Si0.5Ge0.5(100)-(2×1), with one Cl on each dimer atom, recoil ejection of SiCl from the surface, kick along the outward normal to the group SiCl as a whole, which has 1 Si-Si and 2 Si-Ge bonds to the surface and whose Si lies 2.05 Å below the highest atom, 1.22 nm² cell at 0 K, one trajectory after a recoil of 7.958 eV / r²SCAN molecular dynamics / peak restoring force on the SiCl group 4.38 eV/Å / height gain of the SiCl at peak restoring force 1.15 Å / outgoing polar angle θ_out of SiCl at the point of escape 20 degrees / in-plane centre-of-mass kinetic energy of the SiCl group as it comes free 0.08 eV / kinetic energy of the SiCl group about its centre of mass as it comes free 0.07 eV / substrate kinetic energy as SiCl escapes from the surface 0.71 eV
bare Co(0001), reaction C4H9S* → C4H8 + SH* at a full inhibitor layer of butanethiol (bound by BuSH → C4H9S* + ½ H2; 6.1 per nm²), 1.47 nm² cell / r²SCAN+rVV10 / H–S separation at the saddle point for the bond that forms 1.64 Å / dTS(S–C) of the bond cleaved in the reaction 3.56 Å / dTS(C–H) of the bond cleaved in the reaction 1.31 Å / TS imaginary frequency (lower bound) 1611 cm⁻¹